WMo (Cmmm), (010) surface, 6.7 Å film by LDA (VWN) → near-Fermi-level density of states (DOS, window half-width ≈ 0.2 eV) 0.902 states/eV per atom
rhombohedral SrCaPt₃O₈ (R3m, no. 160) by WC → hole effective mass mh* harmonically averaged over directions 2.466 m_e, mixing energy relative to Ca₂Pt₃O₈ and Sr₂Pt₃O₈ in the R-3m structure 5.023 meV atom⁻¹
(100)-oriented tetragonal ordered In₀.₆Ga₀.₄As surface (I-4m2, no. 119), 4.3 Å thick film by LAK → IP 5.27 eV
1T-PtSe₂ (P-3m1, no. 164), tellurium replacing selenium (TeSe), 1 of 18 replaced by PET-OMAD-S (machine-learned potential) (remark: doubtful: it includes the strain energy of another functional's geometry) → substitution energy 0.18 eV